DFT results

Calculations on Cr2Pd3Pt5 (Pm) (spins alternating (001) planes) with vdW-DF2 yield a net magnetic moment μ of 0.00 μ_B/atom.
With MGGAC, we obtain for FeTeBr (R3m) (remark: not the ground state) a net magnetic moment μ of 1.19 μ_B/atom.
Calculations on TaMnCo$_{2}$ (P4/mmm) (++− spin pattern) with MS-PBEl yield a net magnetic moment μ of 0.14 μ_B/atom.
Calculations on FeNi$_{3}$ (I4/mmm) (constrained to the FePd$_{3}$ lattice) with PBEsol yield a net magnetic moment μ of 1.24 μ_B/atom. Experiment gives unstrained Fe0.25Ni0.75 (Pm-3m) a saturation moment per atom of 1.22 μB (single crystal, 300 K, atomically ordered, volume magnetization).